Calculated properties

formula  symmetry  case  method  remark  result
monoclinic Bi₂Br₃F₃  P2₁  spin polarization neglected  PBE  -  ρ_calc 5.36 g/cc; cohesive energy (E_coh) 3.11 eV/atom
cubic Cs₂InAlH₆  Fm3̄m  -  r2SCAN  -  atomic volume 17.0 A^3/atom
BeMnSiO4  Pc  -  PBE  -  atomic volume 11.3 A^3/atom
tetragonal RbIr₂Si₂  I4/mmm  -  r2SCAN  -  magnetic moment per atom 0.00 μ_B/atom
tetragonal Mn₃IrPd₂  P4/mmm  -  PBE  -  atomic volume 14.2 A^3/atom
monoclinic KAgO₂  P2₁/c  -  r2SCAN+rVV10  -  bulk modulus B0 71 GPa
trigonal BaCaFe₄O₈  P3̄1m  -  PBE  -  calculated minimum direct band gap 1.76 eV
NaCoSnO4  P-6  -  r2SCAN  -  atomic volume 10.5 A^3/atom
filled skutterudite PrFe₄P₁₂  -  -  PBE  -  ΔEf -0.62 eV/atom
hexagonal Fe₃Sn  -  -  r2SCAN  -  ρ_calc 8.38 g/cc; E_hull (compound itself excluded from the hull) 64 meV/atom; cohesive energy (E_coh) 4.25 eV/atom; density of states at the Fermi level 0.56 per eV per atom
rhombohedral LaThS₂  R3̄m  -  r2SCAN  -  ρ_calc 7.41 g/cc; E_hull (compound itself excluded from the hull) 11 meV/atom; cohesive energy (E_coh) 6.17 eV/atom; density of states at the Fermi level 0.59 per eV per atom
monoclinic Hf₅Pd₄Au₂Sn₆  Cm  -  r2SCAN  -  magnetic moment per atom 0.00 μ_B/atom
orthorhombic Ni₅Al₃  Cmmm  -  r2SCAN  -  ΔEf -0.56 eV/atom
tetragonal MnAu  P4/nmm  -  r2SCAN  -  atomic volume 16.4 A^3/atom
monoclinic Eu₂ZrNb₂O₁₀  C2/c  -  r2SCAN  the magnetic order is undecided  magnetic moment per atom 0.00 μ_B/atom
orthorhombic Be₂B₂O₅  Cmc2₁  -  G0W0 with the Bethe-Salpeter equation (from r2SCAN)  -  energy of the lowest-lying direct excitonic state at the G₀W₀+BSE level 10.44 eV; calculated Eb of the optical-gap exciton 0.89 eV
rhombohedral NaBe₄As₃  R3̄m  -  PBE  -  ΔEf -0.20 eV/atom
orthorhombic Cs₄PbMnTe₄  I222  -  PBE  -  magnetic moment per atom 0.00 μ_B/atom
cubic NaCaGaH₆  F4̄3m  -  r2SCAN  -  ΔEf -0.21 eV/atom
tetragonal Li₂ZnGeO₄ (lithium zinc germanate)  I4̄  -  HSE06  -  calculated E_gap 5.01 eV
cubic ZrNb₂H₄  Fd3̄m  -  r2SCAN  -  ΔEf -0.35 eV/atom
monoclinic LaBiNi₂O₆  C2/m  -  r2SCAN+rVV10  -  calculated E_gap 1.29 eV
MnCr2S4  C2/m  -  r2SCAN  -  calculated E_gap 1.19 eV
monoclinic Hf(SeO₃)₂ (hafnium selenite)  C2/m  -  r2SCAN+rVV10  -  atomic volume 16.0 A^3/atom